Calculated properties

Within HSE06-D3(BJ)//r²SCAN+rVV10, the reaction Mg* + 2 F* + Si(CH3)3(OCH3)(g) → Mg vacancy + MgF(OCH3)(g) + SiF(CH3)3(g) at a top Mg atom (originally bonded to 5 F) on MgF2(110) (1.58 nm² cell) (remark: r2SCAN+rVV10 missed its lab check on which materials etch) is found to have an overall reaction energy per atom removed of 6.08 eV.
The reaction Al* + 3 CH3OH(g) → Al vacancy holding 3 H + Al(OCH3)3(g) at a top Al atom (originally bonded to 3 O) on a-Al2O3 surface, no adsorbates (cell area 1.11 nm²) was studied in RPBE//r²SCAN+rVV10 (remark: r2SCAN+rVV10 missed its lab check on which materials etch; one patch of a glass that a learned potential made), where its overall reaction energy per atom removed equals -0.75 eV.
The etch reaction AlF3(s) + H(Me2amd)(g) → AlF2(Me2amd)(g) + HF(g) (Me2amd = N,N'-dimethylacetamidinate) of bulk crystalline AlF3 (R-3c) was studied in RPBE//r²SCAN+rVV10 (remark: only r2SCAN+rVV10 has a lab check's verdict), where its overall reaction energy per atom removed equals 1.56 eV.
Within RPBE//r²SCAN+rVV10, the etch reaction ZrF4(s) + CH3OH(g) → ZrF3(OCH3)(g) + HF(g) of bulk crystalline ZrF4 (C2/c) (remark: only r2SCAN+rVV10 has a lab check's verdict) is found to have an overall reaction energy per atom removed of 0.79 eV.
The reaction Zr* + 4 F* + 3 HCl(g) → ZrFCl3(g) + 3 HF(g) at the added Zr atom (originally bonded to 6 F) on β-ZrF4(100) slab with one ZrF4 unit added (cell area 1.54 nm²) was studied in RPBE//r²SCAN+rVV10 (remark: r2SCAN+rVV10 missed its lab check on which materials etch), where its overall reaction energy per atom removed equals 0.52 eV.
Within rev-vdW-DF2//r²SCAN+rVV10, the reaction Rh* + Hacac(g) → Rh(acac)(g) + 0.5 H2(g) at the added Rh atom (originally bonded to 3 Rh) on Rh(111) with an adatom (1.55 nm² cell) (remark: not checked against measurements; another spin state is close in energy; its electronic state is in doubt; r2SCAN+rVV10's magnetism here may be an artefact) is found to have an overall reaction energy per atom removed of 2.45 eV.
Within ωB97M-V//r²SCAN+rVV10, the reaction Sn* + 4 F* + 4 HCl(g) → Sn vacancy + SnCl4(g) + 4 HF(g) at a top Sn atom (originally bonded to 5 O and 1 F) on fluorinated rutile SnO2(110) slab with 9.3 surface F per nm² (cell area 1.29 nm²) (remark: r2SCAN+rVV10 missed its lab check on which materials etch; sensitive to the slab's thickness; the last uptake includes an O atom's return to its site) is found to have an overall reaction energy per atom removed of 4.41 eV.
The reaction Zn* + 2 F* + Hdmae(g) → Zn vacancy + ZnF(dmae)(g) + HF(g) (dmae = 2-dimethylaminoethoxide) at a top Zn atom (originally bonded to 4 F and 1 O) on fluorinated ZnO(10-10) in the wurtzite structure, 11.9×10¹⁴ F/cm² (cell area 1.34 nm²) was studied in HSE06-D3(BJ)//r²SCAN+rVV10 (remark: r2SCAN+rVV10 missed its lab check on which materials etch; the surface is metastable, as it has a lower form), where its overall reaction energy per atom removed equals 2.29 eV.
Within r²SCAN+rVV10, the reaction In* + 3 F* + 2 NH3(g) → In vacancy + InF3(NH3)2(g) at a top In atom (originally bonded to 3 O and 3 F) on fluorinated (111) facet of bixbyite In2O3 carrying 3.4 F per square nanometre (cell area 1.78 nm²) (remark: not checked against measurements) is found to have an overall reaction energy per atom removed of 3.89 eV.
The reaction In* + 3 F* + CO(g) → In vacancy + InF3(CO)(g) at a top In atom (originally bonded to 6 F) on InF3(01-12) slab (cell area 1.17 nm²) was studied in ωB97M-V//r²SCAN+rVV10 (remark: not checked against measurements), where its overall reaction energy per atom removed equals 4.40 eV.
Within HSE06-D3(BJ)//r²SCAN+rVV10, the reaction Zr* + 4 F* + 4 SiH4(g) → Zr vacancy + ZrH4(g) + 4 SiH3F(g) at a top Zr atom (originally bonded to already come out onto the surface, 6.4 Å from its site, and has 6 F) on fluorinated m-ZrO2(-111) with 18.0 F/nm² (restructured surface, 1.33 nm² supercell) (remark: r2SCAN+rVV10 missed its lab check on which materials etch; the surface has many rebuilt forms, and lower ones may exist; the surface is metastable, as it has a lower form) is found to have an overall reaction energy per atom removed of 7.40 eV.
Within HSE06-D3(BJ)//r²SCAN+rVV10, the etch reaction MnO(s) + 2 Hacac(g) → Mn(acac)2(g) + H2O(g) of bulk crystalline MnO (R-3m) (remark: only r2SCAN+rVV10 has a lab check's verdict) is found to have an overall reaction energy per atom removed of 0.21 eV.
The etch reaction NiCl2(s) + NH3(g) → NiCl(NH2)(g) + HCl(g) of bulk crystalline NiCl2 (R-3m) was studied in HSE06-D3(BJ)//r²SCAN+rVV10 (remark: only r2SCAN+rVV10 has a lab check's verdict), where its overall reaction energy per atom removed equals 3.54 eV.
Within RPBE//r²SCAN+rVV10, the reaction Sc* + 3 F* + 3 SiI4(g) → Sc vacancy + ScI3(g) + 3 SiFI3(g) at a top Sc atom (originally bonded to 5 F) on ScF3(100), fivefold site (cell area 1.62 nm²) (remark: r2SCAN+rVV10 missed its lab check on which materials etch; the vacancy's form may be peculiar to r2SCAN+rVV10) is found to have an overall reaction energy per atom removed of 3.96 eV.
Within ωB97M-V//r²SCAN+rVV10, the reaction Mg* + 2 Cl* + NH3(g) → Mg vacancy + MgCl(NH2)(g) + HCl(g) at a top Mg atom (originally bonded to 5 Cl) on MgCl2(10-14) slab (cell area 1.56 nm²) (remark: r2SCAN+rVV10 missed its lab check on which materials etch) is found to have an overall reaction energy per atom removed of 4.86 eV.
The reaction Sn* + 4 F* + HI(g) → Sn vacancy + SnF3I(g) + HF(g) at a top Sn atom (originally bonded to 6 F) on SnF4(001) (1.65 nm² cell) was studied in HSE06-D3(BJ)//r²SCAN+rVV10 (remark: r2SCAN+rVV10 missed its lab check on which materials etch), where its overall reaction energy per atom removed equals 3.18 eV.
Within r²SCAN+rVV10, the reaction Ga* + 3 F* + 3 HCOOH(g) → Ga vacancy + Ga(HCOO)3(g) + 3 HF(g) at a top Ga atom (originally bonded to 5 F) on GaF3(01-12) at its fivefold site (2.01 nm² cell) (remark: this method missed its lab check on which materials etch) is found to have an overall reaction energy per atom removed of 4.03 eV.
The reaction Ru* + 2 HCl(g) + CO(g) → RuCl2(CO)(g) + H2(g) at the added Ru atom (originally bonded to 3 Ru) on Ru(0001) with an adatom (1.57 nm² cell) was studied in RPBE//r²SCAN+rVV10 (remark: not checked against measurements; another spin state is close in energy; its electronic state is in doubt), where its overall reaction energy per atom removed equals -0.65 eV.
Within RPBE//r²SCAN+rVV10, the reaction Cu* + 2 Cl* + HCOOH(g) → Cu vacancy + CuCl(HCOO)(g) + HCl(g) at a top Cu atom (originally bonded to 4 Cl) on CuCl2(001) slab (cell area 1.67 nm²) (remark: r2SCAN+rVV10 missed its lab check on which materials etch; a lower magnetic state may exist; its electronic state is in doubt) is found to have an overall reaction energy per atom removed of 1.54 eV.
The reaction Hf* + 4 Cl* + 2 H(Me2amd)(g) → Hf vacancy + HfCl2(Me2amd)2(g) + 2 HCl(g) (Me2amd = N,N'-dimethylacetamidinate) at a top Hf atom (originally bonded to 4 O and 3 Cl) on chlorinated monoclinic HfO2(-111), with 9.2 Cl per nm² (1.31 nm² cell) was studied in RPBE//r²SCAN+rVV10 (remark: r2SCAN+rVV10 missed its lab check on which materials etch; includes the strain of a crowded layer; may include a rearrangement of the surface), where its overall reaction energy per atom removed equals -1.73 eV.
The etch reaction LaCl3(s) + 3 Hhfac(g) → La(hfac)3(g) + 3 HCl(g) of bulk crystalline LaCl3 (P63/m) was studied in r²SCAN+rVV10, where its overall reaction energy per atom removed equals 2.16 eV.
The reaction Zn* + 2 F* + 2 HI(g) → Zn vacancy + ZnI2(g) + 2 HF(g) at a top Zn atom (originally bonded to 5 F) on ZnF2(110) slab (cell area 1.65 nm²) was studied in RPBE//r²SCAN+rVV10 (remark: r2SCAN+rVV10 missed its lab check on which materials etch), where its overall reaction energy per atom removed equals 0.09 eV.
The reaction Hf* + 4 F* + HCOOH(g) → Hf vacancy + HfF3(HCOO)(g) + HF(g) at a top Hf atom (originally bonded to 6 F) on HfF4(100) slab (cell area 1.52 nm²) was studied in HSE06-D3(BJ)//r²SCAN+rVV10 (remark: r2SCAN+rVV10 missed its lab check on which materials etch), where its overall reaction energy per atom removed equals 3.43 eV.
The reaction Ti* + 4 F* + 4 Al(CH3)3(g) → Ti vacancy + Ti(CH3)4(g) + 4 AlF(CH3)2(g) at a top Ti atom (originally bonded to 4 O and 2 F) on anatase TiO2(101) fluorinated to 10.3 F per nm² (cell area 1.16 nm²) was studied in RPBE//r²SCAN+rVV10 (remark: r2SCAN+rVV10 missed its lab check on which materials etch), where its overall reaction energy per atom removed equals 2.14 eV.